First-principles data

With PBEsol on rescaled r2SCAN geometries (VASP), we obtain for substitutional Zr on the Si site at the (4,4) quadruple Shockley stacking fault on the (0001) plane in silicon carbide (space group P6_3mc) (polytype 4H, Zhdanov sequence running towards the Si face, q = 0, referenced to its cubic (k) site in the bulk) (remark: not checked against measurements) a site energy (0.9 Å from the fault's middle towards the anion face, in hexagonal stacking) of 0.220 eV and a site energy (1.6 Å from the fault's middle towards the cation face, in cubic stacking) of 0.011 eV.

Calculations on the aqueous reaction H11N5Si3 (SMILES N[Si]1(N)N[SiH2]N[SiH2]N1) + H2O → Si(OH)(NH2)2(NHSiH2NHSiH2NH2) (un-ionized molecules at 1 M in pure water, without explicit solvation) with DLPNO-CCSD(T)/CBS//B3LYP-D4 plus ωB97M-V/SMD solvation (remark: checked against only a few measurements) yield a Gibbs energy of reaction at 25 °C of -25.9 kJ/mol.

With RPBE on rescaled r2SCAN geometries, we obtain for a free-standing [100] NW (diameter 1.09 nm) of nickel monosilicide (space group Pnma) (40 atoms/cell, cell formula Ni20Si20, 300 K, I ∥ wire axis) (remark: not checked against measurements; partly reconstructed from the ideal cut) a ballistic conductance (Fermi level shifted by -0.2 eV) of 3.22 G₀, a ballistic conductance (Fermi level shifted by -0.1 eV) of 3.84 G₀, a ballistic conductance (Fermi level shifted by +0.1 eV) of 4.13 G₀ and a ballistic conductance (Fermi level shifted by +0.2 eV) of 3.78 G₀.

Calculations on the PtSe2 (top)/HfSe2 (bottom) bilayer with antiparallel alignment and AbC BaC stacking (site order bottom to top, uppercase = anion, coherently strained layers) with rev-vdW-DF2 (remark: not checked against measurements) yield an electrostatic potential step (vacuum above minus below) of -199.0 mV, an interlayer shear mode of rigid layers of 11.6 cm-1 and an interlayer breathing mode of rigid layers of 25.2 cm-1.